DFT results

Compound	Symmetry	System	Method	Remark	Result
corundum-type gallia	-	P_{O} center, q = -1, defect density 1×10²⁰ cm⁻³, without phonon-carrier scattering	PBEsol (partly with r²SCAN force constants) + T-matrix and Boltzmann transport	the same calculation in r2SCAN missed its lab check on dopants that give free carriers; the defect's scattering is probably a little low	mean defect-induced phonon scattering rate at 1.5 THz 6.1 ns⁻¹; mean defect-induced phonon scattering rate at 2 THz 30 ns⁻¹; mean defect-induced phonon scattering rate at 3 THz 170 ns⁻¹; mean defect-induced phonon scattering rate at 4 THz 120 ns⁻¹; mean defect-induced phonon scattering rate at 6 THz 120 ns⁻¹; mean defect-induced phonon scattering rate at 8 THz 160 ns⁻¹
InAs (indium monoarsenide)	-	Li_{i} center, q = +1, defect density 1×10²⁰ cm⁻³, without phonon-carrier scattering	r²SCAN + T-matrix and Boltzmann transport	this method missed its lab check on dopants that give free carriers; the defect's scattering is probably a little low; the host's gap nearly or wholly closes in this functional	mean defect-induced phonon scattering rate at 0.5 THz 0.023 ns⁻¹; mean defect-induced phonon scattering rate at 1 THz 0.79 ns⁻¹; mean defect-induced phonon scattering rate at 1.5 THz 17 ns⁻¹; mean defect-induced phonon scattering rate at 2 THz 40 ns⁻¹
wurtzite ZnO	P63mc	La on Zn's site, charge +1, no free-carrier scattering, 1e20 defects/cm³	HSE06 (partly with r²SCAN force constants) + T-matrix and Boltzmann transport	the same calculation in r2SCAN missed its lab check on dopants that give free carriers; the defect's scattering is probably a little low; the longest shear waves are probably too slow	mean defect-induced phonon scattering rate at 0.5 THz 0.20 ns⁻¹; mean defect-induced phonon scattering rate at 1 THz 4.4 ns⁻¹
zinc-blende InP	F-43m	substitutional Er on the In site, neutral point defects, number density 1·10²⁰ cm⁻³	HSE06 (partly with r²SCAN force constants) + T-matrix and Boltzmann transport	the same calculation in r2SCAN missed its lab check	mean defect-induced phonon scattering rate at 0.5 THz 0.096 ns⁻¹; mean defect-induced phonon scattering rate at 1 THz 2.6 ns⁻¹; mean defect-induced phonon scattering rate at 1.5 THz 56 ns⁻¹; mean defect-induced phonon scattering rate at 2 THz 53 ns⁻¹; mean defect-induced phonon scattering rate at 3 THz 22 ns⁻¹
ZnInGaO4 (IGZO)	R3m, rhombohedral	Be_{In} center, ordered approximant, charge state q = -1, with Be off-centering, 1 x 10^20 defects per cm³, electron–phonon scattering not included	r²SCAN + T-matrix and Boltzmann transport	this method missed its lab check on dopants that give free carriers; the defect's scattering is probably a little low; the real, disordered material conducts heat much less well	mean defect-induced phonon scattering rate at 0.5 THz 0.030 ns⁻¹; mean defect-induced phonon scattering rate at 1 THz 0.45 ns⁻¹; mean defect-induced phonon scattering rate at 1.5 THz 2.2 ns⁻¹; mean defect-induced phonon scattering rate at 2 THz 6.4 ns⁻¹; mean defect-induced phonon scattering rate at 3 THz 53 ns⁻¹; mean defect-induced phonon scattering rate at 4 THz 96 ns⁻¹
BN	F-43m	Cu on B's site, charge -2, no free-carrier scattering, 1e20 defects/cm³	r²SCAN + T-matrix and Boltzmann transport	this method missed its lab check on dopants that give free carriers; the defect's scattering is probably a little low	mean defect-induced phonon scattering rate at 3 THz 0.74 ns⁻¹; mean defect-induced phonon scattering rate at 4 THz 3.8 ns⁻¹; mean defect-induced phonon scattering rate at 6 THz 350 ns⁻¹; mean defect-induced phonon scattering rate at 8 THz 120 ns⁻¹; mean defect-induced phonon scattering rate at 12 THz 63 ns⁻¹; mean defect-induced phonon scattering rate at 16 THz 130 ns⁻¹
MgO (magnesium monoxide)	-	As_{O} center, q = +1, S = 2/2, without phonon–carrier scattering, n_def = 1×10²⁰ cm⁻³	PBEsol (partly with r²SCAN force constants) + T-matrix and Boltzmann transport	the same calculation in r2SCAN missed its lab check on dopants that give free carriers; the defect's scattering is probably a little low; leaves out scattering by the defect's spin or reorientation	mean defect-induced phonon scattering rate at 2 THz 1.9 ns⁻¹; mean defect-induced phonon scattering rate at 3 THz 15 ns⁻¹; mean defect-induced phonon scattering rate at 4 THz 170 ns⁻¹; mean defect-induced phonon scattering rate at 6 THz 210 ns⁻¹; mean defect-induced phonon scattering rate at 8 THz 200 ns⁻¹; mean defect-induced phonon scattering rate at 12 THz 270 ns⁻¹
zinc-blende Ge0.5Si0.5	F-43m, cubic	H_{i} center, ordered approximant, net defect charge -1 e, 1×10²⁶ defects/m³, e-ph scattering omitted	PBEsol (partly with r²SCAN force constants) + T-matrix and Boltzmann transport	the same calculation in r2SCAN missed its lab check on dopants that give free carriers; from a small supercell, whose images affect the defect strongly; the real, disordered material conducts heat much less well	mean defect-induced phonon scattering rate at 0.5 THz 0.0070 ns⁻¹; mean defect-induced phonon scattering rate at 1 THz 0.13 ns⁻¹; mean defect-induced phonon scattering rate at 1.5 THz 0.97 ns⁻¹; mean defect-induced phonon scattering rate at 2 THz 16 ns⁻¹; mean defect-induced phonon scattering rate at 3 THz 44 ns⁻¹; mean defect-induced phonon scattering rate at 4 THz 27 ns⁻¹
zinc-blende BP	F-43m	Ru on B's site, charge +1, no free-carrier scattering, 1e20 defects/cm³	PBEsol (partly with r²SCAN force constants) + T-matrix and Boltzmann transport	the same calculation in r2SCAN missed its lab check on dopants that give free carriers; from a small supercell, whose images affect the defect strongly	mean defect-induced phonon scattering rate at 1.5 THz 0.48 ns⁻¹; mean defect-induced phonon scattering rate at 2 THz 2.1 ns⁻¹; mean defect-induced phonon scattering rate at 3 THz 51 ns⁻¹; mean defect-induced phonon scattering rate at 4 THz 410 ns⁻¹; mean defect-induced phonon scattering rate at 6 THz 59 ns⁻¹; mean defect-induced phonon scattering rate at 8 THz 100 ns⁻¹
bixbyite indium sesquioxide	-	Mg_{In} center, In position of site symmetry C2, defect charge -1, defect density 1E20/cm³, electron-phonon scattering not included	PBEsol (partly with r²SCAN force constants) + T-matrix and Boltzmann transport	the same calculation in r2SCAN missed its lab check on dopants that give free carriers; the defect's scattering is probably a little low	mean defect-induced phonon scattering rate at 0.5 THz 0.013 ns⁻¹; mean defect-induced phonon scattering rate at 1 THz 0.19 ns⁻¹; mean defect-induced phonon scattering rate at 1.5 THz 0.90 ns⁻¹; mean defect-induced phonon scattering rate at 2 THz 2.8 ns⁻¹; mean defect-induced phonon scattering rate at 3 THz 14 ns⁻¹; mean defect-induced phonon scattering rate at 4 THz 42 ns⁻¹
AlAs (aluminium arsenide)	-	Be_{Al} center, q = -1, defect density 1×10²⁰ cm⁻³, without phonon-carrier scattering	HSE06 (partly with r²SCAN force constants) + T-matrix and Boltzmann transport	the same calculation in r2SCAN missed its lab check on dopants that give free carriers; the defect's scattering is probably a little low	mean defect-induced phonon scattering rate at 0.5 THz 0.0013 ns⁻¹; mean defect-induced phonon scattering rate at 1 THz 0.027 ns⁻¹; mean defect-induced phonon scattering rate at 1.5 THz 0.20 ns⁻¹; mean defect-induced phonon scattering rate at 2 THz 0.95 ns⁻¹; mean defect-induced phonon scattering rate at 3 THz 13 ns⁻¹; mean defect-induced phonon scattering rate at 4 THz 18 ns⁻¹
3C-SiC	F-43m	Ta on C's site, charge +3, Ta relaxed off the site, like an interstitial beside a vacancy, no free-carrier scattering, 1e20 defects/cm³	HSE06 (partly with r²SCAN force constants) + T-matrix and Boltzmann transport	the same calculation in r2SCAN missed its lab check on dopants that give free carriers; the defect's scattering is probably a little low	mean defect-induced phonon scattering rate at 2 THz 5.0 ns⁻¹; mean defect-induced phonon scattering rate at 3 THz 110 ns⁻¹; mean defect-induced phonon scattering rate at 4 THz 600 ns⁻¹; mean defect-induced phonon scattering rate at 6 THz 330 ns⁻¹; mean defect-induced phonon scattering rate at 8 THz 240 ns⁻¹; mean defect-induced phonon scattering rate at 12 THz 230 ns⁻¹
diamond cubic Si	Fd-3m	Hf on Si's site, neutral, Hf relaxed off the site, 1e20 defects/cm³	PBEsol (partly with r²SCAN force constants) + T-matrix and Boltzmann transport	the same calculation in r2SCAN missed its lab check; from a small supercell, whose images affect the defect strongly	mean defect-induced phonon scattering rate at 1 THz 2.2 ns⁻¹; mean defect-induced phonon scattering rate at 1.5 THz 110 ns⁻¹; mean defect-induced phonon scattering rate at 2 THz 380 ns⁻¹; mean defect-induced phonon scattering rate at 3 THz 200 ns⁻¹; mean defect-induced phonon scattering rate at 4 THz 160 ns⁻¹; mean defect-induced phonon scattering rate at 6 THz 150 ns⁻¹
wurtzite AlN	P63mc	interstitial Li, charge +1, no free-carrier scattering, 1e20 defects/cm³	HSE06 (partly with r²SCAN force constants) + T-matrix and Boltzmann transport	the same calculation in r2SCAN missed its lab check on dopants that give free carriers; the defect's scattering is probably a little low	mean defect-induced phonon scattering rate at 2 THz 0.10 ns⁻¹; mean defect-induced phonon scattering rate at 3 THz 0.55 ns⁻¹; mean defect-induced phonon scattering rate at 4 THz 1.8 ns⁻¹; mean defect-induced phonon scattering rate at 6 THz 13 ns⁻¹; mean defect-induced phonon scattering rate at 8 THz 75 ns⁻¹; mean defect-induced phonon scattering rate at 12 THz 87 ns⁻¹
cubic BAs	F-43m	Si on B's site, charge +1, no free-carrier scattering, 1e20 defects/cm³	r²SCAN + T-matrix and Boltzmann transport	this method missed its lab check on dopants that give free carriers	mean defect-induced phonon scattering rate at 1.5 THz 0.047 ns⁻¹; mean defect-induced phonon scattering rate at 2 THz 0.17 ns⁻¹; mean defect-induced phonon scattering rate at 3 THz 1.4 ns⁻¹; mean defect-induced phonon scattering rate at 4 THz 18 ns⁻¹; mean defect-induced phonon scattering rate at 6 THz 40 ns⁻¹; mean defect-induced phonon scattering rate at 8 THz 13 ns⁻¹
GaAs (gallium monoarsenide)	-	N_{i} center, q = -1, defect density 1×10²⁰ cm⁻³, without phonon-carrier scattering	HSE06 (partly with r²SCAN force constants) + T-matrix and Boltzmann transport	the same calculation in r2SCAN missed its lab check on dopants that give free carriers; the defect's scattering is probably a little low; from a small supercell, whose images affect the defect strongly; rough, as an atom is too loosely held to be harmonic	mean defect-induced phonon scattering rate at 0.5 THz 0.21 ns⁻¹; mean defect-induced phonon scattering rate at 1 THz 8.1 ns⁻¹; mean defect-induced phonon scattering rate at 1.5 THz 130 ns⁻¹; mean defect-induced phonon scattering rate at 2 THz 73 ns⁻¹; mean defect-induced phonon scattering rate at 3 THz 51 ns⁻¹; mean defect-induced phonon scattering rate at 4 THz 16 ns⁻¹
GaN (gallium mononitride)	-	vacancy on N's site, q = +1, defect density 1×10²⁰ cm⁻³, without phonon-carrier scattering	HSE06 (partly with r²SCAN force constants) + T-matrix and Boltzmann transport	the same calculation in r2SCAN missed its lab check on dopants that give free carriers; the defect's scattering is probably a little low; a lower structure may have been missed; this charge state may not be the stable one	mean defect-induced phonon scattering rate at 1 THz 0.14 ns⁻¹; mean defect-induced phonon scattering rate at 1.5 THz 1.0 ns⁻¹; mean defect-induced phonon scattering rate at 2 THz 8.3 ns⁻¹; mean defect-induced phonon scattering rate at 3 THz 160 ns⁻¹; mean defect-induced phonon scattering rate at 4 THz 40 ns⁻¹; mean defect-induced phonon scattering rate at 6 THz 64 ns⁻¹
monoclinic zirconium oxide	-	N_{O} center, 3-fold O site, q = -1, 1e20 cm⁻³ defects, no phonon-carrier scattering	r²SCAN + T-matrix and Boltzmann transport	this method missed its lab check on dopants that give free carriers; the defect's scattering is probably a little low; the host's anharmonic force constants fit less well than usual	mean defect-induced phonon scattering rate at 1.5 THz 0.16 ns⁻¹; mean defect-induced phonon scattering rate at 2 THz 0.49 ns⁻¹; mean defect-induced phonon scattering rate at 3 THz 4.5 ns⁻¹; mean defect-induced phonon scattering rate at 4 THz 17 ns⁻¹; mean defect-induced phonon scattering rate at 6 THz 15 ns⁻¹; mean defect-induced phonon scattering rate at 8 THz 21 ns⁻¹
GaP (gallium monophosphide)	-	F_{i} center, q = -1, defect density 1×10²⁰ cm⁻³, without phonon-carrier scattering	PBEsol (partly with r²SCAN force constants) + T-matrix and Boltzmann transport	the same calculation in r2SCAN missed its lab check on dopants that give free carriers; the defect's scattering is probably a little low	mean defect-induced phonon scattering rate at 0.5 THz 0.013 ns⁻¹; mean defect-induced phonon scattering rate at 1 THz 0.25 ns⁻¹; mean defect-induced phonon scattering rate at 1.5 THz 2.0 ns⁻¹; mean defect-induced phonon scattering rate at 2 THz 32 ns⁻¹; mean defect-induced phonon scattering rate at 3 THz 55 ns⁻¹
α-aluminium oxide	R-3c, rhombohedral	W_{Al} center, charge q = 0, 2S = 3, n_def = 1×10²⁰ cm⁻³	PBEsol (partly with r²SCAN force constants) + T-matrix and Boltzmann transport	the same calculation in r2SCAN missed its lab check; leaves out scattering by the defect's spin or reorientation	mean defect-induced phonon scattering rate at 2 THz 5.1 ns⁻¹; mean defect-induced phonon scattering rate at 3 THz 66 ns⁻¹; mean defect-induced phonon scattering rate at 4 THz 460 ns⁻¹; mean defect-induced phonon scattering rate at 6 THz 130 ns⁻¹; mean defect-induced phonon scattering rate at 8 THz 110 ns⁻¹; mean defect-induced phonon scattering rate at 12 THz 120 ns⁻¹
AlSb (aluminium antimonide)	-	H_{i} center, q = -1, defect density 1×10²⁰ cm⁻³, without phonon-carrier scattering	r²SCAN + T-matrix and Boltzmann transport	this method missed its lab check on dopants that give free carriers; the defect's scattering is probably a little low	mean defect-induced phonon scattering rate at 0.5 THz 0.046 ns⁻¹; mean defect-induced phonon scattering rate at 1 THz 0.91 ns⁻¹; mean defect-induced phonon scattering rate at 1.5 THz 19 ns⁻¹; mean defect-induced phonon scattering rate at 2 THz 51 ns⁻¹; mean defect-induced phonon scattering rate at 3 THz 55 ns⁻¹
rutile GeO2	P42/mnm	N on O's site, neutral, 1 unpaired electron, 1e20 defects/cm³	r²SCAN + T-matrix and Boltzmann transport	this method missed its lab check; leaves out scattering by the defect's spin or reorientation	mean defect-induced phonon scattering rate at 1.5 THz 0.030 ns⁻¹; mean defect-induced phonon scattering rate at 2 THz 0.092 ns⁻¹; mean defect-induced phonon scattering rate at 3 THz 0.53 ns⁻¹; mean defect-induced phonon scattering rate at 4 THz 3.0 ns⁻¹; mean defect-induced phonon scattering rate at 6 THz 11 ns⁻¹; mean defect-induced phonon scattering rate at 8 THz 7.0 ns⁻¹
Ge (germanium)	-	Be_{Ge} center, q = -2, defect density 1×10²⁰ cm⁻³, without phonon-carrier scattering	HSE06 (partly with r²SCAN force constants) + T-matrix and Boltzmann transport	the same calculation in r2SCAN missed its lab check on dopants that give free carriers; from a small supercell, whose images affect the defect strongly	mean defect-induced phonon scattering rate at 0.5 THz 0.016 ns⁻¹; mean defect-induced phonon scattering rate at 1 THz 0.27 ns⁻¹; mean defect-induced phonon scattering rate at 1.5 THz 1.6 ns⁻¹; mean defect-induced phonon scattering rate at 2 THz 8.2 ns⁻¹; mean defect-induced phonon scattering rate at 3 THz 40 ns⁻¹; mean defect-induced phonon scattering rate at 4 THz 58 ns⁻¹
GaSb (gallium(III) antimonide)	-	H_{Sb} center, charge state -2, off-site H (interstitial–vacancy-like), free-carrier scattering neglected, defect concentration 1×10²⁰ cm⁻³	PBEsol (partly with r²SCAN force constants) + T-matrix and Boltzmann transport	the same calculation in r2SCAN missed its lab check on dopants that give free carriers; the defect's scattering is probably a little low; from a small supercell, whose images affect the defect strongly; the host's gap nearly or wholly closes in this functional; rough, as an atom is too loosely held to be harmonic	mean defect-induced phonon scattering rate at 0.5 THz 120 ns⁻¹; mean defect-induced phonon scattering rate at 1 THz 54 ns⁻¹; mean defect-induced phonon scattering rate at 1.5 THz 110 ns⁻¹; mean defect-induced phonon scattering rate at 2 THz 99 ns⁻¹; mean defect-induced phonon scattering rate at 3 THz 140 ns⁻¹
β-trisilicon tetranitride	-	O_{N} center, N 2c site on the threefold axis, +1 charge state, free-carrier scattering neglected, defect concentration 1 × 10²⁰ cm⁻³	r²SCAN + T-matrix and Boltzmann transport	this method missed its lab check on dopants that give free carriers; the defect's scattering is probably a little low; this method makes the pure crystal's conductivity far too high	mean defect-induced phonon scattering rate at 2 THz 0.020 ns⁻¹; mean defect-induced phonon scattering rate at 3 THz 0.35 ns⁻¹; mean defect-induced phonon scattering rate at 4 THz 0.32 ns⁻¹; mean defect-induced phonon scattering rate at 6 THz 3.8 ns⁻¹; mean defect-induced phonon scattering rate at 8 THz 14 ns⁻¹; mean defect-induced phonon scattering rate at 12 THz 23 ns⁻¹